Calculated properties

Q: What does HSE06 give for UBa2O5 (C2/c, monoclinic)?
A: The volume is 18 A^3/atom.

Task: estimate the r2SCAN+rVV10 result for BiHgSb (R3m, rhombohedral).
Answer: volume 32 A^3/atom